Simulation summary

Ni-Cu-Ga compound Ni3Cu2Ga in No. 65 by GGA-PBEsol → density of states within about 0.4 eV of the Fermi energy 0.713 states/eV per atom
α-MoB2 in P6/mmm, N substituting for B, 12.5% N by LDA → density of states within about 0.4 eV of the Fermi energy 0.342 states/eV per atom
lanthanum zinc silicide La4Zn3Si5 in No. 187, Ag dopant on a Zn site (site 1 of 2), 1 out of 9 by optB88-vdW → density of states within about 0.4 eV of the Fermi energy 0.453 states/eV per atom
Ba-Ir-In compound BaIrIn4 in No. 51, Ga dopant on an In site (next to 2 Ir), 1 out of 16 by GGA-PBEsol → density of states within about 0.4 eV of the Fermi energy 0.365 states/eV per atom
Heusler TiCo2Al in No. 225, Ge dopant on an Al site, 1 out of 8 by LDA → density of states within about 0.4 eV of the Fermi energy 0.707 states/eV per atom, spin polarization near the Fermi level 18.51 %, total spin moment per cell 7.272 μ_B, maximum local spin moment 0.529 μ_B
V-Ni compound VNi in No. 62, Co dopant on a Ni site (11-fold site), 1 out of 16 by HSE → density of states within about 0.4 eV of the Fermi energy 0.559 states/eV per atom
hafnium niobium titanium carbide Hf3Nb3TiC7 in No. 8 by HSE12s → density of states within about 0.4 eV of the Fermi energy 0.203 states/eV per atom
Hf-Ti-Cu compound HfTi3Cu2 in No. 99 by optB88-vdW → density of states within about 0.4 eV of the Fermi energy 0.818 states/eV per atom